Simulation summary

glassy boron phosphorus aluminum lithium oxide (P/(B+P+Al+Li) = 0.22, Al/(B+P+Al+Li) = 0.18, Li/(B+P+Al+Li) = 0.08) by r2SCAN+rVV10 (remark: a learned potential made the glass) => longitudinal elastic wave speed 4.77 km/s, shear sound velocity 2.79 km/s
glassy silicon phosphorus oxide (Si0.94P0.06O2.03) by r2SCAN+rVV10 (remark: a learned potential made the glass) => mean Born effective charge (BEC) on oxygen atoms -1.58 e, mean Born effective charge (BEC) on phosphorus atoms 3.28 e, mean Born effective charge (BEC) on silicon atoms 3.21 e